Within DFT (PBEsol), randomly located oxygen interstitial defects (O_i) in nickel monosilicide (Pnma, no. 62) (N_defects/N_sites = 3.1/100) (remark: a cell changed shape, which a film might not allow) is found to have a crystal density of 6.01 g/cm^3 and a (V − V_perfect)/V_perfect at equal number of lattice sites (uncertainty ≥ 0.5 pp) of 2.5 %.

Ni at an interstitial site in magnesium monoxide was studied in DD-RSH-CAM (remark: a lower state may be missing; a further charge may be stable; the carriers may be the host's own; a charge may not be stable; this method missed its lab check), where its most positive stable charge state equals 4 e.

The reaction MoO2Br2 → MoO2Br* + Br* at a full inhibitor layer of acetic acid (bound by AcOH → C2H3O* + O* + ½ H2; 3.9 per nm²) on bare Mo(110) slab (surface cell area 1.54 nm²) was studied in rev-vdW-DF2//r2SCAN+rVV10 (remark: not checked against measurements), where its ΔE, separated reactants → adsorbed products equals -1.89 eV.

TiSi2-type titanium digermanide (r²SCAN geometry, a < b < c setting) was studied in DFT (r2SCAN), where its specific Sharvin conductance, (001) plane equals 0.474 ×10¹⁵ S/m², its specific Sharvin conductance, (100) plane equals 0.575 ×10¹⁵ S/m², its specific Sharvin conductance, (010) plane equals 0.497 ×10¹⁵ S/m², its specific Sharvin conductance, (110) plane equals 0.554 ×10¹⁵ S/m², its specific Sharvin conductance, (101) plane equals 0.544 ×10¹⁵ S/m² and its specific Sharvin conductance, (011) plane equals 0.527 ×10¹⁵ S/m².

the gas-phase reaction TiCpBr3 → TiCpBr2 + Br was studied in PBE0-D3(BJ), where its bond-breaking enthalpy at 298 K equals 279.8 kJ/mol and its entropy change of the reaction at 298 K and 1 bar equals 137 J/(mol K).

Ni2 Si2 Y1 (I4/mmm, no. 139) (structure optimized with r2SCAN) was studied in LAK + Boltzmann transport with a constant mean free path (remark: not checked against measurements), where its [ρ(B) − ρ(0)]/ρ(0) (orbital, B ⊥ J, mean of three axes, Bλ = 100 T nm) equals 0.88 %, its [ρ(B) − ρ(0)]/ρ(0) (orbital, B ⊥ J, mean of three axes, Bλ = 1000 T nm) equals 22 %, its orbital magnetoresistance with field parallel to current (average of three axes, B times mean free path = 100 T nm) equals 0.45 % and its orbital magnetoresistance with field parallel to current (average of three axes, B times mean free path = 1000 T nm) equals 11 %.

aqueous-phase Ge–Si bond scission in the SiGe cluster model GeH2(SiH3)-SiH3 by HO2⁻ without O–O cleavage in the anion (microsolvated by 3 additional H2O, c(etchant) = 1 mol/L, direct path without an adduct) was studied in PBE0-D3(BJ)/SMD//B3LYP-D4 (remark: this method missed its lab check), where its ΔGRC relative to isolated reactants (T = 25 °C) equals 19.9 kJ/mol, its Gibbs free energy of the intermediate (bond cleaved, new group on the central atom) relative to the separated reactants at 25 °C equals 116.3 kJ/mol, its relative Gibbs energy of TS2 (hydrogen transfer, 25 °C, separated reactants as zero) equals 116.1 kJ/mol and its Gibbs free energy of the product complex relative to the separated reactants at 25 °C equals 41.0 kJ/mol.

a 5-layer stack of WSe2 in AbA BaB AcA BaB AbA stacking (sites lettered from the bottom, anions in capitals) was studied in DFT-LDA (remark: not checked against measurements; the LDA lacks long-range dispersion), where its layer-layer binding energy per vdW interface equals 12.93 meV Å⁻².

Within PBE0-D3(BJ)//ωB97X-D3(BJ), the Hf(SiH3)3 + SiH3 dissociation channel of the isolated Hf(SiH3)4 molecule (remark: not checked against measurements) is found to have a BDE(0 K) of 2.55 eV.

the gas-phase dissociation GaCl(AsH3) → Ga(AsH3) + Cl was studied in r2SCAN-D4//ωB97X-D3(BJ) (remark: not checked against measurements), where its BDE(0 K) equals 4.65 eV.

Within rev-vdW-DF2//r2SCAN+rVV10, the reaction SiHCl3(g) → SiHCl2* + Cl* (dissociative adsorption) at neighbouring atoms of two dimers in one row (bare Ge and bare Ge) on otherwise H-covered Si(001)-2×1 (2.36 nm² cell) (remark: not checked against measurements) is found to have a precursor-state adsorption energy before reaction (negative = bound) of -0.41 eV and a reaction energy from separated reactants to product of -1.87 eV.

the acid dissociation [NbOCl2(OH)(H2O)2] ⇌ [NbOCl2(OH)2(H2O)]⁻ + H⁺ in water was studied in ωB97M-V/SMD//B3LYP-D4 with no outer waters and a literature proton hydration energy (remark: this method missed its lab check; the method's mean absolute error on like measurements is 4.1 log units), where its pKa (25 °C) equals -0.3 and its ΔG°_rxn(25 °C) equals -1.6 kJ/mol.

Within ωB97M-V//ωB97X-D3(BJ), the gas-phase dissociative ionization e⁻ + InMe(dmae) → In(dmae)⁺ + CH3 + 2 e⁻ (dmae: 2-dimethylaminoethoxo) (remark: not checked against measurements) is found to have a thermochemical onset at 0 K of 8.41 eV.

P42/nmc tetragonal ZrO2, Mg on 3.12% of cation sites, compensating O vacancies on 1.56% of O sites (zero stress, one Zr31MgO63 special quasirandom structure (SQS)) was studied in DFT (PBEsol) (remark: the same calculation in r2SCAN+rVV10 missed its lab check), where its energy above the polar orthorhombic phase (Pca2_1) equals 15.1 meV per formula unit.

Within rev-vdW-DF2 on r2SCAN+rVV10 geometries, the reaction Si-O + NH3 → Si-NH2 + H-O of one molecule with one Si-O bond in amorphous silicon oxycarbide with 9% C and no H (modelled as Si42C10O64) (at one 1.67 Å bond picked for a low transition state, with the attacked Si bonded to 4 O, and the leaving O to 2 Si at an angle of 158° to the bond) (remark: the same calculation in r2SCAN+rVV10 missed its lab check on reaction energies; the glass is a bond-switching model) is found to have an E(product) − E(empty glass) − E(free molecule) of -0.51 eV.

An O atom (bonded to 4 In; 3.71 Å from the defect) at interstitial H (charge +1; as a hydroxyl; nearest metals In at 2.4 Å, In at 2.7 Å, In at 2.8 Å, In at 2.9 Å and In at 3.3 Å) in amorphous indium zinc oxide with an atomic In:Zn ratio of 2:1 was studied in LAK on r2SCAN geometries (remark: such values missed their lab check; a learned potential made the glass), where its nuclear quadrupole coupling constant C_Q of ¹⁷O equals -2.68 MHz.

Within HISS, Fe at a substitutional site in germanium (N↑ − N↓ equivalent to 2 μB at q = 0 and 3 μB at q = -1, higher-lying local minimum at q = -1) (remark: the spin is unsure; may be a broken-symmetry spin state; this method missed its lab check) is found to have a trap level Et − Ev (0/-) of 0.20 eV and a trap depth Ec − Et (0/-) of 0.87 eV. Experiment gives Ge (Fd-3m) a defect level above the valence band of 0.34 eV (for Fe, acceptor, A- state, resistivity) and a defect level below the conduction band of 0.27 eV (for Fe, acceptor).

A Ga atom (bonded to 4 O and 1 H; to 4 O without the defect; 1.68 Å from the defect) at interstitial H (charge -1; as H on metal; nearest metals Zn at 1.6 Å, Ga at 1.7 Å, Zn at 3.0 Å, Zn at 3.2 Å and Ga at 3.3 Å) in amorphous InGaZnO4 was studied in HSE06 on r2SCAN geometries (remark: such values missed their lab check; a learned potential made the glass; usually not the lowest form at this charge), where its nuclear quadrupole coupling constant C_Q of ⁷¹Ga equals 14.8 MHz.

SiH3Br* → SiH2Br* + H* on C49 TiSi2(021) (Si-terminated, a < c < b setting) was studied in harmonic transition-state theory on RPBE//rev-vdW-DF2 (remark: the saddle has no imaginary mode on a rigid slab; the reactant is unbound in this method, so this means little), where its decadic logarithm of the forward rate coefficient in s⁻¹ at 200 °C equals 11.6, its decadic logarithm of the forward rate coefficient in s⁻¹ at 300 °C equals 11.7 and its decadic logarithm of the forward rate coefficient in s⁻¹ at 400 °C equals 11.8.

Within LAK on r2SCAN geometries, rhombohedral (R3m) InGaZnO4 in which 6.25% of the In is replaced by Zr ([Zr] = 7.7×10²⁰ cm⁻³) (Ga/Zn layer-ordered crystal, periodic neutral dopants, pristine r2SCAN cell, no SOC) (remark: not checked against measurements) is found to have a height of the Fermi level above the conduction band bottom in the undoped crystal with the same free-electron density and a uniform neutralising background of 0.973 eV.

A Ga atom (bonded to 4 O; to 5 O without the defect; 2.54 Å from the defect) at an O vacancy holding one H (charge +1; as H on metal; the missing O was bonded to 3 Ga; nearest metals Ga at 1.7 Å, Ga at 1.9 Å, Ga at 2.5 Å, Ga at 3.1 Å and Ga at 3.5 Å) in amorphous Ga2O3 was studied in DFT (r2SCAN) (remark: such values missed their lab check; a learned potential made the glass), where its nuclear quadrupole coupling constant C_Q of ⁷¹Ga equals 46.2 MHz and its η (EFG) equals 0.30.

The O atom (of those within 4 Å) whose 1s level changes most at an O vacancy holding one H (charge -1; with two electrons trapped on metals) in amorphous phase of In-Ga-Zn-O with 1:2:1 cation stoichiometry was studied in LAK ΔSCF on r2SCAN geometries (remark: not checked against measurements; a learned potential made the glass; some sites may ionize in a larger cell; some sites aren't minima in HSE06; some sites include a lasting rearrangement of the glass; most sites are probably less stable than at charge +1), where its intersite spread in the chemical shift of the O 1s photoelectron binding energy (1σ, 12 sites) equals 0.39 eV.

The reaction 1/2 O2(g) → O(surface) on O adsorbed on clean Al(111), coverage 10.9 nm⁻² (0.83 nm² supercell) was studied in rev-vdW-DF2//r2SCAN+rVV10 (remark: r2SCAN+rVV10 missed its lab check), where its avg. reaction energy, zero to current coverage equals -4.76 eV and its coverage-averaged reaction energy, 7.3 nm⁻² → this coverage equals -4.93 eV.

N at a substitutional site in elemental silicon (charge +1, Td symmetry, atom: the defect's N, with 4 Si as neighbours) was studied in RPBE at r2SCAN's lattice, where its highest single-atom vibrational wavenumber in a 64-site cell with one k-point and all other atoms frozen equals 410 cm-1.